| formula | space group | case | functional | remark | result |
|---|---|---|---|---|---|
| Y3Au2Ag3 | P31m | neutral Y vacancy, 24-atom cell | DFT-PBEsol | - | density of states within about 0.4 eV of the Fermi level 0.632 states/eV per atom |
| tetragonal Ta2WCo9 | P4/mmm | neutral W vacancy (V(W)), 48 atoms/cell | GAM | - | density of states within about 0.4 eV of the Fermi level 1.351 states/eV per atom |
| hexagonal SrCo3Ge2 | P6/mmm | - | DFT-HSE06 | - | density of states within about 0.4 eV of the Fermi level 0.354 states/eV per atom |
| rhombohedral Zr3NbTe8 | R-3m | - | DFT-r2SCAN | - | density of states within about 0.4 eV of the Fermi level 0.416 states/eV per atom |
| tetragonal Ti2TaGe2 | P4/mbm | - | DFT-HSE06 | - | density of states within about 0.4 eV of the Fermi level 0.350 states/eV per atom; shear modulus (Hill average) 100.7 GPa; Young's modulus (Hill average) 252.1 GPa; elastic constant C11 330.0 GPa; elastic constant C12 116.8 GPa; elastic constant C13 111.8 GPa |
| Au3Ag2In4 | P3m1 | - | DFT (LDA) | - | density of states within about 0.4 eV of the Fermi level 0.359 states/eV per atom |
| K2TaSnO6 | Fm-3m | In substituting for Sn, 1 in 4 | DFT-HSE06 | - | density of states within about 0.4 eV of the Fermi level 0.488 states/eV per atom |
| orthorhombic Ta2WMoS8 | Imm2 | S-site P (P(S)) (site 3 of 4), 1 out of 16 | DFT-r2SCAN | - | density of states within about 0.4 eV of the Fermi level 0.318 states/eV per atom |
| tetragonal Mn3Pd12Sb | P4/mmm | neutral Pd vacancy (V(Pd)) (site 4 of 5), 32 atoms/cell | DFT-PBEsol | - | density of states within about 0.4 eV of the Fermi level 0.789 states/eV per atom; spin polarisation near the Fermi level 14.53 %; net spin moment of the cell 26.79 μB; largest spin moment on one atom 4.000 μB |
| trigonal AuCu | P-3m1 | Cu-site Ag (Ag(Cu)), 1 out of 18 | DFT-PBEsol | - | density of states within about 0.4 eV of the Fermi level 0.313 states/eV per atom |
| rhombohedral Sc4Pt2PdCu | R-3m | Pt-site Ag (Ag(Pt)), 1 out of 8 | r2SCAN+rVV10+SOC | - | density of states within about 0.4 eV of the Fermi level 0.589 states/eV per atom |
| cubic TaWCr4 | F-43m | neutral Cr vacancy (V(Cr)), 24 atoms/cell | SCAN+rVV10 | - | density of states within about 0.4 eV of the Fermi level 0.964 states/eV per atom |
| monoclinic La2ScPdO6 | C2/m | O-site S (S(O)) (4-fold site), 1 out of 18 | DFT-HSE06 | doubtful: the cell isn't fully relaxed | density of states within about 0.4 eV of the Fermi level 0.093 states/eV per atom |
| Co3Ag2 | P3m1 | Pd substituting for Ag (site 3 of 4), 25% Pd | SCAN+rVV10 | - | density of states within about 0.4 eV of the Fermi level 0.743 states/eV per atom; spin polarisation near the Fermi level -62.93 %; net spin moment of the cell 11.46 μB; largest spin moment on one atom 2.086 μB |
| monoclinic Ba5CaSi12 | C2/m | distant dopant pair | DFT-PBEsol | - | density of states within about 0.4 eV of the Fermi level 0.531 states/eV per atom |
| In8GaSi | P1 | - | DFT (LDA) | - | density of states within about 0.4 eV of the Fermi level 0.437 states/eV per atom |
| monoclinic Ti3Rh2Pt2 | C2/m | Pt-site Fe (Fe(Pt)), 1 out of 8 | DFT-r2SCAN | - | density of states within about 0.4 eV of the Fermi level 0.692 states/eV per atom |
| tetragonal TaPd9Ga2 | P4/mmm | neutral Ta vacancy (V(Ta)), 48 atoms/cell | r2SCAN+SOC | doubtful | density of states within about 0.4 eV of the Fermi level 0.567 states/eV per atom |
| tetragonal Si3C2Ge | P-4m2 | neutral native C interstitial (C(i)), 48 atoms/cell | HSEsol | - | density of states within about 0.4 eV of the Fermi level 0.134 states/eV per atom |
| tetragonal LaCu6Si2 | P4/mmm | Si-site Sb (Sb(Si)), doped with 25% antimony | HSEsol | - | density of states within about 0.4 eV of the Fermi level 0.292 states/eV per atom |
| monoclinic Au2Pd3Sn2 | C2/m | - | DFT-HSE06 | - | density of states within about 0.4 eV of the Fermi level 0.284 states/eV per atom |
| alpha-TiAu | - | Au-site Sc (Sc(Au)), 1 out of 16 | r2SCAN+SOC | - | density of states within about 0.4 eV of the Fermi level 0.663 states/eV per atom |
| tetragonal Fe4Ni3Pt3Cu2 | I4/mmm | - | DFT-PBEsol | - | density of states within about 0.4 eV of the Fermi level 0.853 states/eV per atom; spin polarisation near the Fermi level -22.65 %; largest spin moment on one atom 2.678 μB; energy of mixing from Fe2Ni3Cu and Fe2Pt3Cu in the P4/mmm structure -15.11 meV/atom |
| Cu7Al | Fm-3m | neutral H interstitial, 32-atom cell | r2SCAN+D3(BJ) | - | density of states within about 0.4 eV of the Fermi level 0.268 states/eV per atom |
| tetragonal BaLa2Zn3 | P4/mmm | - | DFT-PBEsol | - | density of states within about 0.4 eV of the Fermi level 0.893 states/eV per atom |
| CaNiCuSi2 | I-4m2 | neutral Ca vacancy, 25-atom cell | r2SCAN+rVV10 | - | density of states within about 0.4 eV of the Fermi level 0.481 states/eV per atom |
| Ir2Si | Pnma, No. 62 | bismuth dopant on an iridium site (site 1 of 2), 1/16 substitution | r2SCAN+SOC | - | density of states within about 0.4 eV of the Fermi level 0.499 states/eV per atom |
| tetragonal CaLaAg4Si4 | P4/mmm | Si-site Ge (Ge(Si)) (site 1 of 2), 1 out of 16 | DFT (LDA) | - | density of states within about 0.4 eV of the Fermi level 0.267 states/eV per atom |
| monoclinic Ag3Al5 | P2/m | neutral Al vacancy (V(Al)) (next to 5 Ag and 7 Al), 32 atoms/cell | DFT-r2SCAN | - | density of states within about 0.4 eV of the Fermi level 0.315 states/eV per atom |
| monoclinic Mn3TeO8 | C2/m | O-site N (N(O)) (site 1 of 3), doped with 6.25% nitrogen | rVV10 | not the ground state; doubtful: this method may have relaxed the cell to another structure than the given one | density of states within about 0.4 eV of the Fermi level 0.402 states/eV per atom; spin polarisation near the Fermi level -14.95 %; net spin moment of the cell 16.87 μB; largest spin moment on one atom 2.680 μB |
| rhombohedral Ca4Zn3Sn | R-3m | - | DFT-HSE06 | - | density of states within about 0.4 eV of the Fermi level 0.516 states/eV per atom |
| tetragonal Cu2PdGeSe4 | I-42m | - | BEEF-vdW | - | density of states within about 0.4 eV of the Fermi level 0.573 states/eV per atom |